Computed values

Nb2Co7 (C2/m), +1.6% biaxial strain in the (100) plane
functional: MACE-MPA-0 (machine-learned potential)
energy relative to the unstrained structure: 4.447 meV/atom
average in-plane normal stress (+ tensile, − compressive): 2.370 GPa

Co$_3$PtCu$_3$ (Imm2)
functional: PET-OMat-S (machine-learned potential)
incompressibility: 174 GPa

Ag$_2$ZnF$_4$ (Aem2)
functional: DFT (PBEsol)
D$_{calc}$: 5.621 g/cm3
mean distance to the closest neighbouring atom: 2.028 Å
lattice parameter a: 7.164 Å
cell parameter along the b axis: 6.288 Å
unit-cell edge length c: 9.368 Å
mean radius of the first coordination shell around the fluorine site: 2.078 Å

HfSn$_3$O$_8$ (Cmmm), -0.75% biaxial strain in the (100) plane
functional: DFT (PBEsol)
average volume per atom: 12.1 Å³ per atom

MoCu$_3$Co$_2$ (P-6m2)
functional: MACE-MPA-0 (machine-learned potential)
polycrystalline shear modulus in the Voigt-Reuss-Hill approximation: 51.61 GPa
aggregate Young's modulus Y (VRH): 140.9 GPa
elastic modulus C$_{11}$: 273.9 GPa
elastic modulus C$_{12}$: 193.3 GPa
elastic modulus C$_{13}$: 93.51 GPa
elastic modulus C$_{33}$: 278.4 GPa

Ag$_3$NbP$_2$Cl$_2$ (Fmm2)
functional: MS2
remark: doubtful: it includes the strain energy of another functional's geometry
ΔH$_f$: -0.04 eV per atom

La5Zn3 (P63/mcm)
functional: DFT (PBEsol)
average volume per atom: 28.3 Å³ per atom

Ta$_2$Se$_3$ (P2$_1$/m)
functional: HISS
mean density of states in a window of roughly ±0.2 eV centred on E$_F$: 0.238 states/eV per atom

Sc$_4$Pt$_3$In (R-3m)
functional: HSE06 hybrid DFT
average volume per atom: 18.8 Å³ per atom

Au5AgP (P4/mmm)
functional: DFT-LDA
computed electronic band gap: 0.00 eV

TaRuCo$_2$ (P4/mmm), +1.2% uniaxial strain along [100]
functional: r2SCAN meta-GGA
remark: without LO-TO splitting
top zone-centre optical mode: 242 cm-1

Ni$_2$AuSn$_2$ (P3m1)
functional: WC
computed electronic band gap: 0.00 eV